Calculated properties

Crystal  Space group  Theory  Energy of mixing from CdZnO2 and MgZnO2 in the P3m1 structure [meV/atom]
CdMgO4Zn2  Pm, No. 6  MACE-MPA-0 (machine-learned potential)  0.446